[HSE06] GeVAsO6 in No. 149: calculated VBM–CBM gap = 0.9 eV